α-cristobalite SiO2(101) with 4.9 single silanols per nm², band of the C-H stretch of CH2 bonded to C and N (the lower in wavenumber of 2 such; 3 modes per cell) at the reacting site after the step O-H* + Hf(NEt2)4 → O-Hf(NEt2)3* + HNEt2, 1.6 nm² cell / r2SCAN+rVV10 (remark: not checked against measurements; the product may have lower forms) / infrared intensity per cell for polarization perpendicular to the surface: 80 km/mol
adsorbate-free Mo(110), N atom (in C8H20N2Si; bonded to 2 C and Si) of reacted SiH2(NEt2)2 (split into C8H21N2Si (on Mo) and H (on Mo)), surface coverage 0.65 nm⁻² / r2SCAN on r2SCAN+rVV10 geometries (remark: other products may be lower) / Q_Bader of N (ground state): -1.54 e / final-state Bader charge of N, including the core-hole charge: -1.34 e / gain in QTAIM electron population of the adsorbate due to the core hole (exaggerates the charge transfer): 0.60